Computed values

Calculations on K2LiInAs2 (Cmce, #64) with r2SCAN+rVV10 shifted to the HSE06 gap yield a RI at 589 nm (along a) of 3.31, a refractive index nb at 589 nm of 3.15 and a n (E ∥ c, λ = 589 nm) of 3.19.
With r2SCAN+rVV10 shifted to the HSE06 gap, we obtain for UBrCl4 (P-1) a n (λ = 589 nm, E at 61° to b) of 1.96, a n (λ = 589 nm, E at 30° to b) of 2.04 and an index of refraction at 589 nm for light polarized 17° from the c-axis of 2.07.
Calculations on taaffeite (Mg3BeAl8O16) with r2SCAN shifted to the HSE06 gap yield a no(589 nm) of 1.69 and a n (E ∥ c, λ = 589 nm) of 1.68. In the lab, it shows a refractive index of 1.721 (taaffeite, at 589 nm, in the basal plane) and a refractive index of 1.7167 (taaffeite, single crystal, at 589 nm, along c, natural gemstone 2).
Calculations on GdYO2(OH)2 (Pm) with r2SCAN shifted to the HSE06 gap yield a refractive index along c* at a wavelength of 589 nm of 1.84, a refractive index nb at 589 nm of 1.89 and a RI at 589 nm (along a) of 1.89.
With r2SCAN+U shifted to the HSE06 gap, we obtain for Sr3ZrV2O9 (C2, #5) a 589 nm refractive index along an indicatrix axis inclined at 22° to a of 2.29, a refractive index nb at 589 nm of 2.36 and an index of refraction at 589 nm for light polarized 23° from the c-axis of 2.39.
Calculations on Na5CeS4 (Immm, #71) with r2SCAN+rVV10 shifted to the HSE06 gap yield a RI at 589 nm (along a) of 1.89, a refractive index nb at 589 nm of 1.85 and a n (E ∥ c, λ = 589 nm) of 1.87.
Calculations on Rb2PaI5Cl (I4mm, #107) with r2SCAN+rVV10 shifted to the HSE06 gap yield a no(589 nm) of 1.88 and a n (E ∥ c, λ = 589 nm) of 1.85.
With r2SCAN shifted to the HSE06 gap + SOC, we obtain for RbPbScCl6 (P-31c, #163) a no(589 nm) of 1.84 and a n (E ∥ c, λ = 589 nm) of 1.76.
With r2SCAN+rVV10 shifted to the HSE06 gap, we obtain for LiGaBr4 (lithium tetrabromogallate) (P21/c, #14) a refractive index nb at 589 nm of 1.87, an index of refraction at 589 nm for light polarized 40° from the c-axis of 1.89 and a 589 nm refractive index along an indicatrix axis inclined at 43° to a of 1.92.
With r2SCAN+rVV10 shifted to the HSE06 gap, we obtain for K2PtCl4 (P4/mmm) a no(589 nm) of 1.83 and a n (E ∥ c, λ = 589 nm) of 1.66. Experimentally, it has a refractive index of 1.683 (at 589 nm, in the basal plane) and a refractive index of 1.557 (at 589 nm, along c).
Calculations on KVO2(SO4)·3H2O (P21) with r2SCAN shifted to the HSE06 gap yield a 589 nm refractive index along an indicatrix axis inclined at 4° to a of 1.64, a refractive index nb at 589 nm of 1.68 and a refractive index at 589 nm approximately along c* of 1.77.
With r2SCAN shifted to the HSE06 gap, we obtain for CsKHgF6 (P3m1, #156) a no(589 nm) of 1.98 and a n (E ∥ c, λ = 589 nm) of 1.82.
With r2SCAN shifted to the HSE06 gap, we obtain for KSnIO6 (P312, #149) a no(589 nm) of 1.77 and a n (E ∥ c, λ = 589 nm) of 1.70.
With r2SCAN+rVV10 shifted to the HSE06 gap, we obtain for RbLaZnSe3 (Cmcm, #63) a RI at 589 nm (along a) of 2.46, a refractive index nb at 589 nm of 2.31 and a n (E ∥ c, λ = 589 nm) of 2.47.
Calculations on KSrMnBr5 (C2/c) with r2SCAN+U+rVV10 shifted to the HSE06 gap yield a refractive index at 589 nm normal to the bc plane of 1.71, a refractive index nb at 589 nm of 1.73 and a n (E ∥ c, λ = 589 nm) of 1.73.
Calculations on KAgZnS2 (Cmme, #67) with r2SCAN+rVV10 shifted to the HSE06 gap yield a RI at 589 nm (along a) of 2.37, a refractive index nb at 589 nm of 2.23 and a n (E ∥ c, λ = 589 nm) of 2.35.
Calculations on Tl2YInBr6 (R3, #146) with r2SCAN+rVV10 shifted to the HSE06 gap yield a no(589 nm) of 2.18 and a n (E ∥ c, λ = 589 nm) of 2.11.
With r2SCAN+U+rVV10 shifted to the HSE06 gap, we obtain for Li2WBr6 (R-3) a no(589 nm) of 2.32 and a n (E ∥ c, λ = 589 nm) of 2.19.
Calculations on Pt3V2S8 (Pbam, #55) with r2SCAN shifted to the HSE06 gap yield a RI at 589 nm (along a) of 3.89, a refractive index nb at 589 nm of 3.64 and a n (E ∥ c, λ = 589 nm) of 4.04.
With r2SCAN+rVV10 shifted to the HSE06 gap, we obtain for C10H12CuN4O6 (P-1) a n (λ = 589 nm, E at 31° to b) of 1.62, a 589 nm refractive index along an indicatrix axis inclined at 25° to a of 1.75 and an index of refraction at 589 nm for light polarized 4° from the c-axis of 1.78.
Calculations on LiInWF6 (C2/c) with r2SCAN+U shifted to the HSE06 gap yield an index of refraction at 589 nm for light polarized 41° from the c-axis of 1.73, a refractive index nb at 589 nm of 1.76 and a 589 nm refractive index along an indicatrix axis inclined at 42° to a of 1.85.
With r2SCAN+U shifted to the HSE06 gap, we obtain for Na2InVF8 (Cmmm, #65) a RI at 589 nm (along a) of 1.48, a refractive index nb at 589 nm of 1.41 and a n (E ∥ c, λ = 589 nm) of 1.46.
Calculations on GeNb2O6 (R3m) with r2SCAN shifted to the HSE06 gap yield a no(589 nm) of 2.33 and a n (E ∥ c, λ = 589 nm) of 2.42.
With r2SCAN shifted to the HSE06 gap, we obtain for CsCrUO6(OH)·H2O (P21/c, #14) an index of refraction at 589 nm for light polarized 21° from the c-axis of 1.88, a 589 nm refractive index along an indicatrix axis inclined at 43° to a of 1.89 and a refractive index nb at 589 nm of 1.89.